formula & space group & system & functional & result \\
\hline
NbAu$_{3}$ & Fm$\bar{3}$m & - & MACE-MPA-0 (machine-learned potential) & volume per atom 18.0 A^3/atom \\
SnHfO$_{3}$ & R$\bar{3}$ & freestanding sheet, 2-layer & rev-vdW-DF2 & ionisation energy 5.21 eV \\